the gas-phase reaction NbO(NH2)3 → NbO(NH2)2 + NH2 was studied in ωB97M-V//PBE0-D3(BJ) (remark: not checked against measurements), where its bond dissociation enthalpy at 298 K equals 391.5 kJ/mol, its Gibbs energy of reaction at 298 K and 1 bar equals 345 kJ/mol, its Gibbs energy of reaction at 500 K and 1 bar equals 314 kJ/mol and its Gibbs energy of reaction at 700 K and 1 bar equals 284 kJ/mol. the gas-phase reaction SrEt2 → SrEt + Et was studied in ωB97M(2)//PBE0-D3(BJ) (remark: not checked against measurements), where its bond dissociation enthalpy at 298 K equals 165.3 kJ/mol. Within CCSD(T)//PBE0-D3(BJ), the gas-phase reaction GeMe3(CF3) → GeMe2(CF3) + Me is found to have a bond dissociation enthalpy at 298 K of 345.3 kJ/mol. Within r2SCAN-D4//PBE0-D3(BJ), the gas-phase reaction SiMe2 → SiMe + Me is found to have a bond dissociation enthalpy at 298 K of 287.3 kJ/mol. the gas-phase reaction Ti(NMe2)3(OiPr) → Ti(NMe2)2(OiPr) + NMe2 was studied in r2SCAN-D4//PBE0-D3(BJ) (remark: not checked against measurements), where its bond dissociation enthalpy at 298 K equals 318.4 kJ/mol. Within ωB97M-V//PBE0-D3(BJ), the gas-phase reaction NI → N + I (remark: not checked against measurements) is found to have a bond dissociation enthalpy at 298 K of 152.1 kJ/mol, a Gibbs energy of reaction at 298 K and 1 bar of 125 kJ/mol, a Gibbs energy of reaction at 500 K and 1 bar of 106 kJ/mol and a Gibbs energy of reaction at 700 K and 1 bar of 87 kJ/mol. the gas-phase reaction VCl3(OiPr) → VCl3 + OiPr was studied in PBE0-D3(BJ) (remark: not checked against measurements), where its bond dissociation enthalpy at 298 K equals 314.1 kJ/mol and its reaction entropy at 298 K and 1 bar equals 182 J/(mol K). the gas-phase reaction Cu(iPr-amd) → Cu + iPr-amd (iPr-amd: N,N'-diisopropylacetamidinato) was studied in PBE0-D3(BJ) (remark: not checked against measurements), where its bond dissociation enthalpy at 298 K equals 247.7 kJ/mol and its reaction entropy at 298 K and 1 bar equals 133 J/(mol K). Within r2SCAN-D4//PBE0-D3(BJ), the gas-phase reaction Ti(NMe2)3(OCH2CF3) → Ti(NMe2)3 + OCH2CF3 (remark: not checked against measurements) is found to have a bond dissociation enthalpy at 298 K of 453.2 kJ/mol. the gas-phase reaction La(NHMe)3 → La(NHMe)2 + NHMe was studied in r2SCAN-D4//PBE0-D3(BJ) (remark: not checked against measurements), where its bond dissociation enthalpy at 298 K equals 339.2 kJ/mol. Within r2SCAN-D4//PBE0-D3(BJ), the gas-phase reaction InMe2(vinyl) → InMe2 + vinyl (remark: not checked against measurements) is found to have a bond dissociation enthalpy at 298 K of 271.2 kJ/mol. the gas-phase reaction AgCl(NMe3) → AgCl + NMe3 was studied in PBE0-D3(BJ) (remark: not checked against measurements), where its bond dissociation enthalpy at 298 K equals 126.9 kJ/mol and its reaction entropy at 298 K and 1 bar equals 152 J/(mol K). Within CCSD(T)//PBE0-D3(BJ), the gas-phase reaction MnCp(CO)2(py) → MnCp(CO)(py) + CO (py: pyridine) (remark: a ground state's spin is unsure) is found to have a bond dissociation enthalpy at 298 K of 183.0 kJ/mol. the gas-phase reaction GaH2(NiPr2) → GaH2 + NiPr2 was studied in ωB97M-V//PBE0-D3(BJ) (remark: not checked against measurements), where its bond dissociation enthalpy at 298 K equals 328.9 kJ/mol, its Gibbs energy of reaction at 298 K and 1 bar equals 275 kJ/mol, its Gibbs energy of reaction at 500 K and 1 bar equals 238 kJ/mol and its Gibbs energy of reaction at 700 K and 1 bar equals 202 kJ/mol. the gas-phase reaction Si(OH) → Si + OH was studied in CCSD(T)//PBE0-D3(BJ) (remark: not checked against measurements), where its bond dissociation enthalpy at 298 K equals 484.5 kJ/mol. the gas-phase reaction SnH3(iBu) → SnH3 + iBu was studied in ωB97M(2)//PBE0-D3(BJ), where its bond dissociation enthalpy at 298 K equals 280.3 kJ/mol. the gas-phase reaction TiCl3(NSi2H6) → TiCl3 + NSi2H6 (NSi2H6: disilylamido) was studied in PBE0-D3(BJ) (remark: not checked against measurements), where its bond dissociation enthalpy at 298 K equals 354.5 kJ/mol and its reaction entropy at 298 K and 1 bar equals 195 J/(mol K). Within PBE0-D3(BJ), the gas-phase reaction Zr(SiH3)(NMe2)3 → Zr(NMe2)3 + SiH3 (remark: not checked against measurements) is found to have a bond dissociation enthalpy at 298 K of 274.2 kJ/mol and a reaction entropy at 298 K and 1 bar of 162 J/(mol K). Within ωB97M-V//PBE0-D3(BJ), the gas-phase reaction Co(guan)2 → Co(guan) + guan (guan: N,N'-diisopropyl-2-dimethylamidoguanidinato) (remark: not checked against measurements; a ground state's spin is unsure) is found to have a bond dissociation enthalpy at 298 K of 413.1 kJ/mol, a Gibbs energy of reaction at 298 K and 1 bar of 347 kJ/mol, a Gibbs energy of reaction at 500 K and 1 bar of 299 kJ/mol and a Gibbs energy of reaction at 700 K and 1 bar of 252 kJ/mol. Within ωB97M-V//PBE0-D3(BJ), the gas-phase reaction BMe(OMe)2 → BMe(OMe) + OMe (remark: not checked against measurements) is found to have a bond dissociation enthalpy at 298 K of 560.9 kJ/mol, a Gibbs energy of reaction at 298 K and 1 bar of 507 kJ/mol, a Gibbs energy of reaction at 500 K and 1 bar of 470 kJ/mol and a Gibbs energy of reaction at 700 K and 1 bar of 433 kJ/mol. the gas-phase reaction SiMe3(NCO) → SiMe3 + NCO was studied in r2SCAN-D4//PBE0-D3(BJ) (remark: not checked against measurements), where its bond dissociation enthalpy at 298 K equals 498.7 kJ/mol. Within CCSD(T)//PBE0-D3(BJ), the gas-phase reaction MgCp(iBu) → MgCp + iBu (remark: not checked against measurements) is found to have a bond dissociation enthalpy at 298 K of 255.7 kJ/mol. Within PBE0-D3(BJ), the gas-phase reaction Mo(NMe2)6 → Mo(NMe2)5 + NMe2 (remark: not checked against measurements) is found to have a bond dissociation enthalpy at 298 K of 156.1 kJ/mol and a reaction entropy at 298 K and 1 bar of 241 J/(mol K). Within ωB97M-V//PBE0-D3(BJ), the gas-phase reaction Ti(NMe2)2(OiPr)2 → Ti(NMe2)2(OiPr) + OiPr (remark: not checked against measurements; unsure, as CCSD(T) disagrees) is found to have a bond dissociation enthalpy at 298 K of 418.7 kJ/mol, a Gibbs energy of reaction at 298 K and 1 bar of 358 kJ/mol, a Gibbs energy of reaction at 500 K and 1 bar of 314 kJ/mol and a Gibbs energy of reaction at 700 K and 1 bar of 271 kJ/mol. Within r2SCAN-D4//PBE0-D3(BJ), the gas-phase reaction SeH → Se + H is found to have a bond dissociation enthalpy at 298 K of 317.5 kJ/mol. the gas-phase reaction PF4 → PF3 + F was studied in ωB97M-V//PBE0-D3(BJ), where its bond dissociation enthalpy at 298 K equals 225.2 kJ/mol, its Gibbs energy of reaction at 298 K and 1 bar equals 187 kJ/mol, its Gibbs energy of reaction at 500 K and 1 bar equals 160 kJ/mol and its Gibbs energy of reaction at 700 K and 1 bar equals 134 kJ/mol. the gas-phase reaction AlCl2(OEt) → AlCl2 + OEt was studied in CCSD(T)//PBE0-D3(BJ) (remark: not checked against measurements), where its bond dissociation enthalpy at 298 K equals 479.2 kJ/mol. Within ωB97M-V//PBE0-D3(BJ), the gas-phase reaction MgFCl → MgCl + F (remark: not checked against measurements) is found to have a bond dissociation enthalpy at 298 K of 580.6 kJ/mol, a Gibbs energy of reaction at 298 K and 1 bar of 543 kJ/mol, a Gibbs energy of reaction at 500 K and 1 bar of 516 kJ/mol and a Gibbs energy of reaction at 700 K and 1 bar of 490 kJ/mol. the gas-phase reaction Rh(hfac)(CO)2 → Rh(CO)2 + hfac (hfac: hexafluoroacetylacetonato) was studied in CCSD(T)//PBE0-D3(BJ) (remark: not checked against measurements), where its bond dissociation enthalpy at 298 K equals 444.7 kJ/mol. Within CCSD(T)//PBE0-D3(BJ), the gas-phase reaction GeF → Ge + F is found to have a bond dissociation enthalpy at 298 K of 497.6 kJ/mol. Within PBE0-D3(BJ), the gas-phase reaction AlMe2(dmp) → AlMe2 + dmp (dmp: 3-dimethylaminopropyl) (remark: not checked against measurements) is found to have a bond dissociation enthalpy at 298 K of 411.9 kJ/mol and a reaction entropy at 298 K and 1 bar of 224 J/(mol K). Within r2SCAN-D4//PBE0-D3(BJ), the gas-phase reaction SnMe2(OH)2 → SnMe2(OH) + OH (remark: not checked against measurements) is found to have a bond dissociation enthalpy at 298 K of 380.8 kJ/mol.